r2SCAN+rVV10 gives neutral V$_{\mathrm{Bi}}$ in Bi4 Cu3 La3 in I$\bar{4}$3d (Bi-rich) (remark: ends as Cu on Bi's site beside a vacancy of Cu) a defect formation energy of 2.40 eV. r2SCAN+rVV10 predicts that neutral V$_{\mathrm{Sb}}$ in Ge2 Sb2 Se5 in P$\bar{3}$m1 (Sb-rich) (remark: ends as Ge on Sb's site beside a vacancy of Ge) has a defect formation energy of -0.12 eV. r2SCAN meta-GGA gives neutral V$_{\mathrm{Si}}$ in Ba1 Mg1 O8 Si2 Sr2 in P$\bar{3}$m1 (Si-rich) a defect formation energy of 13.38 eV. r2SCAN+rVV10 gives neutral V$_{\mathrm{Sb}}$ in Ge1 Sb1 Te3 in R$\bar{3}$ (Sb-rich) a defect formation energy of 0.92 eV.